When Ni7 Ta1 in C2/m, #12 is calculated with EAM (force field), the cell volume per atom is 11.4 Å³/atom. When As4 Zr3 in I-43d, #220 (-2.4% uniaxial strain along [001], other dimensions held) is calculated with PBEsol, the average DOS within approximately ±0.4 eV of the Fermi level is 0.267 states/eV per atom, the E_strained − E_unstrained is 8.337 meV atom⁻¹ and the uniaxial stress σ (positive in tension) is -6.031 GPa. When Au1 Cu5 Pt4 in P4/mmm, #123 is calculated with MN12-SX, the average DOS within approximately ±0.2 eV of the Fermi level is 0.324 states/eV per atom. We ran MVS on Ge1 In2 O6 Zn1 in R3, #146 and found that its computed lowest direct band-gap energy E_dir is 2.788 eV. We ran PBEsol on Ag2CuIn in P3m1 and found that its avg. Fermi velocity vF is 10.66 10⁵ m/s. We ran r2SCAN on DyNiSb in F-43m and found that its average DOS within approximately ±0.2 eV of the Fermi level is 2.576 states/eV per atom, its avg. Fermi velocity vF is 0.378 10⁵ m/s, its degree of spin polarisation around EF is -97.16 % and its largest local magnetic moment (spin contribution) is 4.795 Bohr magnetons. When Co1 Ni1 Si2 V2 in P-4m2, #115 (+0.5% biaxial strain in the (001) plane) is calculated with MACE-MPA-0 (machine-learned potential), the cell volume per atom is 13.7 Å³/atom. We ran HSE06+BSE on Mg2Ge3ZnO6 in Pm and found that its median ħω of optical transitions is 5.530 eV. When Cs1 O1 S2 V2 in P4/mmm, #123 is calculated with HSE06, the magnetic moment per atom is 0.00 μB/atom. We ran HSE06 on Ag1 Hf1 Pd1 in I4mm, #107 (-1% uniaxial strain along [110]) and found that its computed band gap is 0.00 eV. We ran vdW-DF-C09 on Pb2CaNSb in P4/mmm and found that its average DOS within approximately ±0.2 eV of the Fermi level is 0.386 states/eV per atom. We ran PET-OMAD-S (machine-learned potential) on ordered Cs0.5Na0.5Br in P4/nmm, #129 (+1.5% biaxial strain in the (001) plane) and found that its E_strained − E_unstrained is 1.637 meV atom⁻¹ and its direction-averaged in-plane stress σip (positive for tension) is 0.450 GPa. We ran PBEsol on HfZrTaNbSn2 in Ama2 and found that its computed band gap is 0.00 eV. We ran r2SCAN on Ag1 Ba2 F2 Li1 Te2 in P-4m2, #115 and found that its electron effective mass is 0.33 m₀. We ran PBEsol on B1 In1 N2 in R3m, #160 (on the lattice of GaBN2) and found that its lowest optical phonon frequency at Γ (imaginary shown as negative) is 148.2 cm-1, its mean clamped-ion dielectric constant is 6.889 and its isotropically averaged refractive index n(λ → ∞) is 2.625. We ran LDA on H6 Ir1 Li2 Na1 in P-3m1, #164 and found that its C33 is 88.24 GPa, its C44 is 4.71 GPa and its isotropic Poisson ratio (VRH) is 0.264.